Calculations on solid Hf(C7H7)(C5H4Me) (C7H7 has SMILES C1=CC=C[CH-]C=C1) (hypothetical molecular crystal, P21/c, primitive cell containing 4 f.u., structure prototype: the Zr analog) with rev-vdW-DF2 yield a mean Hf-C bond length of 2.373 Å, a shortest C···H contact between neighbouring molecules of 2.56 Å, a shortest H···H contact between neighboring molecules of 2.17 Å and a shortest C···C contact between neighboring molecules of 3.49 Å.